PET-MAD (a learned potential) run on O2 with 1/2 ML coadsorbed oxygen on a Nb(110)-supported Au monolayer at +8% strain finished: O2 dissociation barrier = 0.70 eV, O2 dissociative adsorption energy = 0.698 eV
HSE06 (VASP) run on oxygen on a monolayer of Tc on Ru(0001) finished: O adsorption energy at 1/4 ML = -3.59 eV, change in work function at 1/4 ML = 0.11 eV
DFT (r2SCAN) run on antimony replacing silicon at site 2 (surrounded by 1 Ti and 4 Si) in atomic plane 2 of sample 7 of an amorphous Ti0.50Si0.50 contact on silicon finished: volume added by the dopant = 9.56 Å³, energy left once the dopant is taken out = 0.013 eV, volume change left once the dopant is taken out, in size = 2.0 Å³
r2SCAN (our DFT code, on a learned potential's structure) run on Ru (10-13) GB with C_i (site 2) + V_Ru (loose site) finished: specific resistance = 0.7302 fΩ m²
BEEF-vdW (VASP) run on O2 on Re(0001) at -4% strain, with oxygen at 3/4 ML finished: O2 dissociation barrier = 0.42 eV, O2 dissociative adsorption energy = -5.48 eV, work function before O2 arrives = 6.63 eV
CCSD(T) at the basis limit run on the insertion of Al(SiH3) into H3Si-SiH3 finished: insertion barrier = 34.03 kJ/mol, reaction energy = -125.83 kJ/mol, singlet-triplet gap of the attacker = 142.10 kJ/mol
DFT (r2SCAN) run on Σ13(320) grain boundary in Cu with S in hole 1 and O for its roomy atom, in a 2-fold cell finished: segregation energy per defect = -0.661 eV, excess volume = 0.925 Å, specific resistance = 0.6926 fΩ m²
hybrid DFT (HSE06) run on O hop at Si(110)/SiO2 (interface model B, path O–Si⁴⁺–O around site 23, θ(Si–O–Si) = 139°, 128°) finished: formation energy relative to the atom in crystalline Si = 4.46 eV, energy change in the hop = -0.246 eV, migration barrier = 1.74 eV
HSE06 (VASP) run on O* on the Os(0001)-supported Re monolayer with +2% applied strain finished: O adsorption energy at 1/4 ML = -3.62 eV, change in work function at 1/4 ML = 0.11 eV
DFT (r2SCAN) run on S for Si in plane 1 (site 1, with 2 Ge and 2 Si as neighbours) at a contact of amorphous Ti0.50(Si,Ge)0.50 on Si0.5Ge0.5, sample 11 finished: volume added by the dopant = -0.559 Å³, energy left once the dopant is taken out = 0.00018 eV, volume change left once the dopant is taken out, in size = 0.085 Å³
PET-MAD (a learned potential) run on O hopping along O-Sn(for Si⁴⁺)-NH(for O) in amorphous SiO2, model E (around 31: Si-O-Si 120° and 120°) finished: energy change in the hop = -1.60 eV, migration barrier = 1.34 eV
PET-MAD (a learned potential) run on Rh Σ5(210) grain boundary with S at both interstitial site 1 and the loose substitutional site finished: segregation energy per defect = -1.79 eV, excess volume = 2.77 Å